Calculated properties

Task: estimate the RPBE//r²SCAN+rVV10 result for the reaction Si-H* + AlMe3 → Si-AlMe2* + CH4 (ligand exchange on a hydrogen-ended surface) on Si(110), with one H on each top Si atom (1.25 nm² cell) (remark: not checked against measurements).
Answer: binding energy of the reactant to the surface (negative if bound) 0.22 eV, ΔE_rxn (separated reactants → separated products) -0.28 eV, ΔE_rxn from separated reactants to products still adsorbed on the surface -0.16 eV and volatile by-product desorption energy -0.12 eV